DFT results

- trigonal Al₃Ni₂ in P3̄m1, vacancy-mediated Al self-diffusion jump, diffusion step of 2.73 Å between crystallographically equivalent Al sites, Wyckoff position 2d, displacement 0.33, 0.67, -0.3 in lattice coordinates: r2SCAN + a wind-force scattering model (remark: this method missed its lab check; its sign is often wrong in transition metals) electron-wind coefficient K, the wind's effective charge times the resistivity (negative if pushed along the electron flow) (current along the jump) -143 μΩ cm, electron-wind coefficient K, the wind's effective charge times the resistivity (negative if pushed along the electron flow) (current along c) -192 μΩ cm, electron-wind coefficient K, the wind's effective charge times the resistivity (negative if pushed along the electron flow) (current across c) -123 μΩ cm
- Ir in Fm-3m, jump of one solute Nb atom into a neighboring Ir vacancy, 2.72 Å jump with fractional vector 0, 0.5, 0.5: RPBE + a wind-force scattering model (remark: the same calculation in r2SCAN missed its lab check; its sign is often wrong in transition metals) electron-wind coefficient K, the wind's effective charge times the resistivity (negative if pushed along the electron flow) (current along the jump) 135 μΩ cm
- Ag in Fm-3m, jump of one solute Nb atom into a neighboring Ag vacancy, 2.9 Å jump with fractional vector 0, 0.5, 0.5: PBEsol + a wind-force scattering model (remark: the same calculation in r2SCAN missed its lab check; not relaxed in its magnetic state) electron-wind coefficient K, the wind's effective charge times the resistivity (negative if pushed along the electron flow) (current along the jump) -954 μΩ cm
- Al3Zr in I4/mmm, jump of one host Zr atom into a neighboring Zr vacancy, 4.09 Å jump with fractional vector 0, 0, -0.24, D023 structure: PBEsol + a wind-force scattering model (remark: the same calculation in r2SCAN missed its lab check; may depend on the cell's size; the crystal distorts easily, so it may depend on the cell; another atom leaves its site on the way; its sign is often wrong in transition metals) electron-wind coefficient K, the wind's effective charge times the resistivity (negative if pushed along the electron flow) (current along the jump) -313 μΩ cm
- W in Im-3m, jump of one solute Cr atom into a neighboring W vacancy, 2.74 Å jump with fractional vector 0.5, 0.5, 0.5: r2SCAN + a wind-force scattering model (remark: this method missed its lab check; the functionals differ widely; its sign is often wrong in transition metals) electron-wind coefficient K, the wind's effective charge times the resistivity (negative if pushed along the electron flow) (current along the jump) -272 μΩ cm
- cubic Rh in Fm3̄m, exchange of a solute Re atom with a neighboring Rh vacancy, jump distance 2.69 Å, fractional displacement (0, 0.5, 0.5): RPBE + a wind-force scattering model (remark: the same calculation in r2SCAN missed its lab check; not relaxed in its magnetic state; its sign is often wrong in transition metals) electron-wind coefficient K, the wind's effective charge times the resistivity (negative if pushed along the electron flow) (current along the jump) 134 μΩ cm
- tetragonal LaSi₂ in I4₁/amd, vacancy-mediated Si self-diffusion jump, jump distance 2.34 Å, fractional displacement (0, 0, -0.17): LAK + a wind-force scattering model (remark: the same calculation in r2SCAN missed its lab check; its sign is often wrong in transition metals) electron-wind coefficient K, the wind's effective charge times the resistivity (negative if pushed along the electron flow) (current along the jump) -299 μΩ cm
- Al in Fm-3m, jump of one solute Sb atom into a neighboring Al vacancy, 2.83 Å jump with fractional vector 0, 0.5, 0.5: RPBE + a wind-force scattering model (remark: the same calculation in r2SCAN missed its lab check) electron-wind coefficient K, the wind's effective charge times the resistivity (negative if pushed along the electron flow) (current along the jump) -317 μΩ cm
- Nb in Im-3m, jump of one solute Ga atom into a neighboring Nb vacancy, 2.86 Å jump with fractional vector 0.5, 0.5, 0.5: LAK + a wind-force scattering model (remark: the same calculation in r2SCAN missed its lab check; its sign is often wrong in transition metals) electron-wind coefficient K, the wind's effective charge times the resistivity (negative if pushed along the electron flow) (current along the jump) 66 μΩ cm
- orthorhombic LuSi in Cmcm, vacancy-mediated Si self-diffusion jump, jump distance 2.47 Å, fractional displacement (0, 0.16, -0.5): r2SCAN + a wind-force scattering model (remark: this method missed its lab check; its sign is often wrong in transition metals) electron-wind coefficient K, the wind's effective charge times the resistivity (negative if pushed along the electron flow) (current along the jump) 87 μΩ cm, electron-wind coefficient K, the wind's effective charge times the resistivity (negative if pushed along the electron flow) (current along b) 172 μΩ cm, electron-wind coefficient K, the wind's effective charge times the resistivity (negative if pushed along the electron flow) (current along c) 25 μΩ cm
- tetragonal Al₃Os₂ in I4/mmm, vacancy-mediated Al self-diffusion jump, initial site Al 2a, final site Al 4e, jump distance 2.78 Å, jump vector [0, 0, 0.2] in crystal coordinates: LAK + a wind-force scattering model (remark: the same calculation in r2SCAN missed its lab check; its sign is often wrong in transition metals) electron-wind coefficient K, the wind's effective charge times the resistivity (negative if pushed along the electron flow) (current along the jump) -137 μΩ cm
- tetragonal SiTa₂ in I4/mcm, vacancy-mediated Ta self-diffusion jump, jump distance 2.85 Å, fractional displacement (0.33, -0.33, 0): r2SCAN + a wind-force scattering model (remark: this method missed its lab check; its sign is often wrong in transition metals) electron-wind coefficient K, the wind's effective charge times the resistivity (negative if pushed along the electron flow) (current along the jump) 257 μΩ cm